We ran r²SCAN on a (0001)-oriented surface of 2H-MoTe2 and found that its ionization potential is 5.0 eV. In the lab, it shows an ionisation energy of 4.9 eV ((0001) face, photoemission).

We ran r²SCAN on a (101)-oriented surface of orthorhombic BaCaGe (space group Pnma) and found that its ionization potential is 2.3 eV.

We ran r²SCAN on the (010) surface of Na2ZnSiO4 (space group Pc) and found that its ionization potential is 5.4 eV.

We ran r2SCAN+rVV10 on a (110)-oriented surface of orthorhombic BaHgGeTe4 (space group Ama2) and found that its ionization potential is 5.4 eV.

When a (11-23)-oriented surface of rhombohedral Sr2Hf7O16 (space group R-3) is calculated with r²SCAN, the ionization potential is 6.6 eV.

When the (100) surface of orthorhombic La2CoO4 (space group Cmce) is calculated with r²SCAN, the ionization potential is 3.9 eV.

We ran r2SCAN+U on the (21-34) surface of Sc3CrO6 (space group R-3) and found that its ionization potential is 4.6 eV.

We ran r²SCAN on the (010) surface of GeO (space group P212121) and found that its ionization potential is 5.6 eV.

We ran r²SCAN on a (11-22)-oriented surface of trigonal LaAlTeO6 (space group P312) and found that its ionization potential is 6.8 eV.

We ran r²SCAN on a (11-1)-oriented surface of monoclinic Bi4MgO9 (space group P2/c) and found that its ionization potential is 6.5 eV.

When a (001)-oriented surface of monoclinic ScInS3 (space group P21/m) is calculated with r2SCAN+rVV10, the ionization potential is 7.0 eV.

We ran r²SCAN on a (110)-oriented surface of NaScGe2O6 pyroxene and found that its ionization potential is 7.4 eV.